r2SCAN+U run on NaFeF3 (Cmcm), at 300 K finished: lattice thermal conductivity (a) = 2.8 W/(m K), lattice thermal conductivity (b) = 1.8 W/(m K), lattice thermal conductivity (c) = 2.8 W/(m K)
DFT (r2SCAN) run on monoclinic B2MgO6Sr2 (C2/m) finished: strongest infrared line = 1271 cm-1, strongest infrared line's intensity = 2216 km/mol, total infrared intensity = 7419 km/mol, highest polar longitudinal frequency = 1388 cm-1
HSE06 + SOC run on monoclinic Ga2N4Sr3 (C2/c), n-type carriers finished: highest power factor over relaxation time (300 K) = 2.0 ×10¹⁰ W/(m K² s), highest power factor over relaxation time (600 K) = 5.6 ×10¹⁰ W/(m K² s), highest power factor over relaxation time (900 K) = 13 ×10¹⁰ W/(m K² s)
DFT (r2SCAN) run on monoclinic LiLuO8W2 (P2/c), at 600 K finished: cubic forces at classical thermal displacements percent of harmonic = 21, four phonon percent of heat carrying phonons scattering = 13, tunnelling percent of conductivity = 37
HSE06 + SOC run on tetragonal GaPPt5 (P4/mmm) finished: undoped Seebeck coefficient (a, 300 K) = 4 μV/K, undoped Seebeck coefficient (a, 600 K) = 7 μV/K, undoped Seebeck coefficient (a, 900 K) = 9 μV/K, undoped Seebeck coefficient (c, 300 K) = -2 μV/K, undoped Seebeck coefficient (c, 600 K) = -4 μV/K, undoped Seebeck coefficient (c, 900 K) = -8 μV/K
DFT (r2SCAN) run on rhombohedral Al3CrS6 (R3) finished: rms displacement along one axis at 0 K (Al) = 0.052 Å, rms displacement along one axis at 0 K (Cr) = 0.041 Å, rms displacement along one axis at 0 K (S) = 0.048 Å
DFT (r2SCAN) run on monoclinic Gd2MoO6 finished: specific heat at 300 K = 0.349 J/(g K)
r2SCAN + SOC run on rhombohedral Bi6O12Se (R-3), valence-band holes finished: highest power factor over relaxation time (300 K) = 16 ×10¹⁰ W/(m K² s), highest power factor over relaxation time (600 K) = 28 ×10¹⁰ W/(m K² s), highest power factor over relaxation time (900 K) = 32 ×10¹⁰ W/(m K² s)
DFT (r2SCAN) run on tetragonal B2Ca2O7Si (P-42_1m) finished: computed band gap = 6.6 eV
DFT (r2SCAN) run on monoclinic AsPSnZn (Cc) finished: isochoric specific heat at 298 K = 0.317 J/(g K)
DFT (r2SCAN) run on orthorhombic BaO9Ti4 (Pmmn) finished: percent change of axes for 1 percent of volume (a) = 0.21, percent change of axes for 1 percent of volume (b) = 0.38, percent change of axes for 1 percent of volume (c) = 0.41
DFT (r2SCAN) run on monoclinic C2GdKO6 (C2/c) finished: isochoric specific heat at 298 K = 0.514 J/(g K)
r2SCAN+U run on monoclinic B4O8U (C2/c), at 300 K finished: lattice thermal conductivity = 12 W/(m K), isotopically pure lattice thermal conductivity = 12 W/(m K), lattice thermal conductivity in 100 nm grains = 7.2 W/(m K), lattice thermal diffusivity = 4.8 mm²/s, isochoric heat capacity = 2.54 MJ/(m³ K), heat capacity weighted anharmonic linewidth percent of frequency = 0.80
DFT (r2SCAN) run on cubic NdTl3 (Pm-3m) finished: phonon-limited resistivity at 300 K = 19 μΩ cm
DFT (r2SCAN) run on pyrochlore Gd2O7Sn2 finished: rms displacement along one axis at 0 K (Gd) = 0.033 Å, rms displacement along one axis at 0 K (Sn) = 0.029 Å, rms displacement along one axis at 0 K (O) = 0.055 Å
r2SCAN + SOC run on tetragonal AgGaGeSe4 (I-4), n-type carriers finished: Seebeck coefficient at 900 K (doping 1e+18 per cm³) = -578 μV/K, Seebeck coefficient at 900 K (doping 1e+19 per cm³) = -386 μV/K, Seebeck coefficient at 900 K (doping 1e+20 per cm³) = -229 μV/K, Seebeck coefficient at 900 K (doping 1e+21 per cm³) = -121 μV/K
HSE06 + SOC run on rhombohedral InO3Y (R-3c), valence-band holes finished: Seebeck coefficient at 900 K (doping 1e+18 per cm³) = 819 μV/K, Seebeck coefficient at 900 K (doping 1e+19 per cm³) = 620 μV/K, Seebeck coefficient at 900 K (doping 1e+20 per cm³) = 422 μV/K, Seebeck coefficient at 900 K (doping 1e+21 per cm³) = 224 μV/K
DFT (r2SCAN) run on cubic LiSbZn finished: rms displacement along one axis at 298 K (Li) = 0.149 Å, rms displacement along one axis at 298 K (Zn) = 0.117 Å, rms displacement along one axis at 298 K (Sb) = 0.101 Å
DFT (r2SCAN) run on cubic Cr5GaSe8 (F-43m), at 300 K finished: frequency below which heat is carried in 100 nm grains (50%) = 59 cm-1, frequency below which heat is carried in 100 nm grains (90%) = 125 cm-1
r2SCAN+U run on orthorhombic MgNiO6Pt2 (Cmmm), at 300 K finished: frequency below which heat is carried in 100 nm grains (50%) = 113 cm-1, frequency below which heat is carried in 100 nm grains (90%) = 300 cm-1
DFT (r2SCAN) run on tetragonal Ag2CaO4 (I4_1/a) finished: rms displacement along one axis at 298 K (Ag) = 0.068 Å, rms displacement along one axis at 298 K (Ca) = 0.084 Å, rms displacement along one axis at 298 K (O) = 0.084 Å
HSE06 + SOC run on hexagonal AgCuO4Y2 (P-6m2), valence-band holes finished: Seebeck coefficient at 600 K (doping 1e+18 per cm³) = 764 μV/K, Seebeck coefficient at 600 K (doping 1e+19 per cm³) = 566 μV/K, Seebeck coefficient at 600 K (doping 1e+20 per cm³) = 368 μV/K, Seebeck coefficient at 600 K (doping 1e+21 per cm³) = 175 μV/K
DFT (r2SCAN) run on cubic Ba2GaO6Ta (Fm-3m) finished: strongest infrared line = 214 cm-1, strongest infrared line's intensity = 6048 km/mol, total infrared intensity = 10870 km/mol, highest polar longitudinal frequency = 671 cm-1
DFT (r2SCAN) run on orthorhombic Er2O4SSi (Cmce) finished: rms displacement at 298 K (Er, a) = 0.070 Å, rms displacement at 298 K (Er, b) = 0.069 Å, rms displacement at 298 K (Er, c) = 0.062 Å, rms displacement at 298 K (Si, a) = 0.061 Å, rms displacement at 298 K (Si, b) = 0.058 Å, rms displacement at 298 K (Si, c) = 0.060 Å